According to PBEsol + harmonic transition-state theory on rescaled r2SCAN geometries and vibrations, migration of the O interstitial in tetragonal moly disilicide (MoSi2) [I4/mmm] (fastest direction, in the (001) plane, at 1 bar O2, assuming a dilute solution and no compound formation) (remark: not checked against measurements) has a log₁₀[Φ/(atoms m⁻¹ s⁻¹)] at 100 °C of -7.1, a log₁₀[Φ/(atoms m⁻¹ s⁻¹)] at 400 °C of 4.2 and a log₁₀[Φ/(atoms m⁻¹ s⁻¹)] at 800 °C of 9.5.

According to HSE06 on r2SCAN geometries, an In atom (bonded to 4 O; to 5 O without the defect; 2.39 Å from the defect) at an O vacancy (charge +2; the missing O was bonded to 1 In and 3 Zn; nearest metals Zn at 2.4 Å, In at 2.4 Å, Zn at 2.5 Å, Zn at 2.7 Å and Zn at 2.9 Å) in amorphous In-Zn oxide (In:Zn = 1:3) (remark: such values missed their lab check, which had only other elements; a learned potential made the glass; the sign means little, as η is near 1) has a QCC C_Q for In-115 of -251 MHz.

According to rev-vdW-DF2, an ordered monolayer of the carboxylic acid C9H18O2 (R-COOH → RCOO* + ½ H2, R = octyl) on unmodified platinum (111) (4.28 molecules per square nanometre, with 2 in the computational cell) (remark: not checked against measurements) has a SAM formation energy per molecule vs the unfunctionalized surface and gas-phase precursor (negative if exothermic) of -0.84 eV, a reaction energy per unit area relative to the uncoated surface and gas-phase molecules (negative = favorable) of -3.6 eV/nm² and a work function of the bare surface of 5.99 eV.

At the rev-vdW-DF2//r2SCAN+rVV10 level, the reaction OH(surface) + 1/2 Cl2(g) → Cl(surface) + 1/2 O2(g) + 1/2 H2(g) on Si(111):OH (1 ML OH on the top Si atoms) after substitution of 5.2 OH nm⁻² by Cl (1.15 nm² supercell) (remark: r2SCAN+rVV10 missed its lab check on metals) shows a mean ΔE_rxn from zero up to this coverage of 1.39 eV.

According to HSE06, Pd substituting for Zn in zinc monoxide (ZnO) (charge +2, spin 1, about C3v symmetry, nucleus: O with 3 Zn at 2.00 to 2.01 Å and 1 Pd at 2.01 Å, 2.01 Å from the atom with the most spin) has a smallest-magnitude principal value of the ¹⁷O hyperfine tensor of -2.27 MHz, an intermediate-magnitude principal value of the ¹⁷O hyperfine tensor of -2.27 MHz, a ¹⁷O principal hyperfine coupling constant (largest in magnitude) of 2.93 MHz and a core-polarization contribution to the ¹⁷O isotropic hyperfine coupling constant of -1.38 MHz.

At the rev-vdW-DF2 level, an ordered monolayer of the carboxylic acid C11H5F17O2 (R-COOH → RCOO* + ½ H2, R = 1H,1H,2H,2H-perfluorodecyl) on unmodified aluminum (111) (2.9 molecules per square nanometre, with 1 in the computational cell) (remark: not checked against measurements) shows a work function of the bare surface of 4.24 eV.

According to HISS, interstitial O2 in a-InGaZnO with In:Ga:Zn = 2:1:2 (remark: a learned potential made the glass; not checked against measurements, and a related check on crystals missed) has a standard deviation of the effective U across sites neighboring voids of 0.48 eV.

At the CCSD(T) with measured sublimation enthalpies level, the reaction Ru(EtCp)(dmpd)(g) + 29/2 O2(g) → Ru(s) + 14 CO2(g) + 9 H2(g) + H2O(g) (dmpd: 2,4-dimethylpentadienyl) shows a ΔH(298 K) of reaction of -60.40 eV.

According to ωB97M-V//ωB97X-D3(BJ), the gas-phase insertion SiH3N(CH3)2 + SiHCl → CH3N(CH3)SiH2SiH2Cl has an Eckart transmission coefficient for the highest-energy transition state at 100 °C of 1, an Eckart transmission coefficient for the highest-energy transition state at 200 °C of 1, an Eckart transmission coefficient for the highest-energy transition state at 300 °C of 1 and an Eckart transmission coefficient for the highest-energy transition state at 400 °C of 1.

At the r2SCAN with HSE06 band edges level, an Ag interstitial defect in cubic Al3InP4 [P-43m] (ordered phase of the alloy, optimal growth conditions for incorporation, Ag chemical potential 0 eV relative to its elemental reference) (remark: a lower state may be missing; the defect may not keep this charge in a larger cell; not checked against measurements) shows an E_form at the VBM (q = +2) of 1.58 eV.

At the HSE06 on r2SCAN geometries level, a Zn atom (bonded to 3 O; to 4 O without the defect; 1.58 Å from the defect) at an O vacancy (charge 0; the missing O was bonded to 1 In and 3 Zn; nearest metals Zn at 1.5 Å, Zn at 1.6 Å, Zn at 1.6 Å, In at 2.4 Å and Zn at 3.6 Å) in amorphous multicomponent oxide with In, Ga and Zn cations in a mole ratio of 1:1:4 (remark: such values missed their lab check; a learned potential made the glass) shows a QCC C_Q for Zn-67 of -17.5 MHz.

According to RPBE//r2SCAN+rVV10, the reaction Zr(THF)* + 4 F* → Zr vacancy + ZrF4(THF)(g) at a top Zr atom (originally bonded to 6 F; already out on the surface, 6.4 Å from its lattice site) on fluorinated monoclinic ZrO2(-111) surface at a F coverage of 18.0 nm⁻² (with surface reconstruction, 1.33 nm² surface cell) (remark: not checked against measurements; includes a rearrangement of the surface; the surface has many rebuilt forms, and lower ones may exist; the surface is metastable, as it has a lower form) has an energy to desorb the etch product of 0.46 eV.

According to r2SCAN ΔSCF, a Ga atom (with a share of the trapped electrons; neighbours O at 1.86, 1.90 and 1.95 Å; nearest metal Zn at 2.40 Å; 4.0 Å from the defect) at interstitial H (charge -1; as a hydroxyl; nearest metals Zn at 2.4 Å, Ga at 2.4 Å, Zn at 2.4 Å, Zn at 2.6 Å and Ga at 3.2 Å) in amorphous oxide of Ga and Zn in the atomic ratio 1:1 (remark: not checked against measurements; a learned potential made the glass; metals trap two of the electrons; includes a lasting rearrangement of the glass; without the cell's charged background, about 0.2 eV higher per unit of positive charge) has a gallium 2p core-level binding energy minus its mean value in the film without defects of -0.66 eV.

According to r2SCAN with a full core hole, an O atom (neighbours Ga at 1.88 Å (which has 4 O), Ga at 2.03 Å (5 O), In at 2.12 Å (5 O); 2.09 Å from the defect) at an O vacancy (charge +2; the missing O was bonded to 1 In, 1 Ga and 2 Zn; nearest metals Ga at 1.9 Å, In at 2.1 Å, Zn at 2.5 Å, Zn at 2.5 Å and In at 3.7 Å) in a-InGaZnO4 (cooling rate 3 K/ps) (remark: such values missed their lab check; a learned potential made the glass) has a chemical shift of the O K absorption edge onset vs. the same atom with the defect absent of -0.28 eV and an O K-edge XAS centroid shift vs. the same atom in the defect-free structure of 0.05 eV.

According to B3LYP-D4/C-PCM with 12 explicit outer waters, [Ru(C2H3O2)2(OH)(H2O)3](aq) (octahedral, doublet, ligand bound by 2 carboxyl O; ligand, in any protonation state: acetate) has an avg. d(Ru–O_carboxyl) of 2.066 Å, an average Ru–OH bond length of 1.967 Å, an average ruthenium–water bond length of 2.084 Å, a total number of HBs donated to the outer solvating waters of 5 and a number of H-bonds accepted from outer-shell waters of 8.

At the rev-vdW-DF2 level, CH3O adsorbed on Rh(111) precovered with hexafluoroacetylacetonate at 1.3 per nm² (1.57 nm² cell, hfac: hexafluoroacetylacetonate) (remark: this method missed its lab check on clean surfaces) shows a formation energy w.r.t. CH4(g) + H2O(g) + H2(g) of 0.66 eV.